Simulation summary

When the product complex of the gas-phase silylation Ir(MeCp)(chd) + SiH4 → Ir(SiH3)(chd) + MeCpH (singlet; MeCpH: 1-methylcyclopentadiene, chd: 1,3-cyclohexadiene) is calculated with PBE0-D3(BJ)//ωB97X-D3(BJ) (remark: not checked against measurements), the H − H(separated reactants) at 298 K is -34.2 kJ/mol.

We ran LDA on r2SCAN+rVV10 geometries on Si_Al substitutional defect at the 180° DW on (10-10) in wz-AlN (zigzag inversion domain wall IDB*, defect charge +1, one defect in every 93 Å² of wall plane, wall held planar throughout its motion) (remark: not checked against measurements; uncorrected for its images' field, which can attract the wall) and found that its domain-wall step barrier through the defect, easier direction is 3.424 eV, its E_a for the wall step through the defect, harder direction is 3.562 eV, its ΔE_barrier for the DW to pass the defect, overall, easier direction is 3.470 eV and its E_a for domain-wall motion past the defect (overall, hard direction) is 3.562 eV.

When the first TS of the aqueous Ga(OH)2(H2O)-PH2 + H3PO4 reaction (Ga-P bond breaking, cluster model of GaP) (3 further explicit waters, etchant at 1 mol/L, a path on which the metal first binds the new group; at this point: Ga-O forms) is calculated with B3LYP-D4/C-PCM, the internuclear distance of the scissile Ga–P bond to the leaving group is 2.318 Å, the magnitude of the imaginary wavenumber is 39 1/cm, the d(Ga–O) of the forming bond is 3.062 Å and the angle between the forming bond and the leaving-group bond is 77 degrees.

We ran ωB97M-V//ωB97X-D3(BJ) on PH(NH2)⁺ → H⁺ + P(NH2) in the gas phase (remark: not checked against measurements; a ground state's spin is unsure) and found that its dissociation energy at 0 K is 9.44 eV.

We ran r2SCAN+rVV10 on the reaction P-O + HCl → P-Cl + H-O of one molecule with one P-O bond in PSG with a 1:8 P:Si atomic ratio (modeled as Si32P4O74) (for cleavage of one typical 1.56 Å bond between the P under attack (bound to 4 O) and the departing O (bound to 1 P and 1 Si, bond angle 144°)) (remark: barely checked against measurements; the glass is a bond-switching model; other bonds change too; probably about 0.2 eV too low, to judge by coupled cluster on molecules; the highest of 2 saddles; a higher saddle may lie on the way) and found that its TS energy (relative to the isolated molecule and bare glass) is 2.24 eV and its transition-state energy above the molecule's lowest state beside the bond is 2.72 eV.

When germanium (space group Fd-3m) substitutionally doped with gallium to 3.4×10²⁰ atoms/cm³ (0.781 atomic percent) (periodic neutral impurities, r2SCAN lattice of the undoped host, spin-orbit coupling neglected, conduction band minimum taken at the L point) is calculated with TASK on r2SCAN geometries (remark: not checked against measurements), the E_V − E_F is 0.233 eV and the CBM position above E_F is 0.994 eV.

When the removal of one surface atom as SiCl4(g) on otherwise bare (10-10) surface of β-Si3N4 with 13.6 Cl adatoms per nm² (simulation cell with a 1.32 nm² cross-section parallel to the surface) is calculated with rev-vdW-DF2//r2SCAN+rVV10 (remark: not checked against measurements; a rebuilt layer, which a real surface needn't reach; an upper bound), the energy cost of removal at the easiest site found, with any ligands abstracted from the surface is 2.47 eV.

We ran rev-vdW-DF2 on c-C(CH3)N(CH3)SiN(CH3)/Ru(10-11) and found that its adsorbate net charge from Bader charge analysis is 0.00 e, its work function shift on adsorption at 1 adsorbate per 0.93 nm² is -1.24 eV and its harmonic ν_max of the adsorbate is 3030 1/cm.

When a vacancy of O next to interstitial H in cubic Y2O3 (Ia-3) (charge -1) is calculated with DFT-r2SCAN (remark: such values missed their lab check, which had only other elements), the Y 3d BE(defective) − BE(pristine), initial state only, single atom, higher-valued of 2 kinds of site at 4.1 Å from the defect centre is -0.23 eV, the initial-state shift in Y 3d core-electron binding energy (ΔCEBE) from its perfect-crystal value, for a single atom 4.2 Å from the defect center is -0.08 eV, the initial-state shift in Y 3d core-electron binding energy (ΔCEBE) from its perfect-crystal value, for a single atom 5.4 Å from the defect center is -0.33 eV and the initial-state shift in Y 3d core-electron binding energy (ΔCEBE) from its perfect-crystal value, for a single atom 5.5 Å from the defect center is -0.31 eV.

We ran PBE0-D3(BJ)//ωB97X-D3(BJ) on the gas-phase dissociative ionization e⁻ + Ru(EtCp)Et(CO)2 → Ru(EtCp)Et(CO)⁺ + CO + 2 e⁻ (remark: not checked against measurements) and found that its reaction threshold energy from thermochemistry at 0 K is 8.52 eV.

When Al2Fe3Si4 (Cmcm) (crystal structure from r2SCAN, cell edges a, c, b in order of increasing length) is calculated with DFT-PBEsol, the G/A (ballistic) across (001) is 0.0851 ×10¹⁵ S/m², the G/A (ballistic) across (100) is 0.540 ×10¹⁵ S/m², the G/A (ballistic) across (010) is 0.0897 ×10¹⁵ S/m², the G/A (ballistic) across (110) is 0.518 ×10¹⁵ S/m², the G/A (ballistic) across (101) is 0.508 ×10¹⁵ S/m² and the G/A (ballistic) across (011) is 0.0874 ×10¹⁵ S/m².

When a lithium-for-cobalt substitution in fluorite-type cobalt disilicide is calculated with RPBE (remark: not checked against measurements), the relaxation volume is 4.0 Å^3, the strain derivative of the formation energy under tensile biaxial strain in the (001) plane is -32 meV/% and the slope of defect formation energy vs. axial tensile strain, uniaxial stress in the [100] direction is -10 meV/%.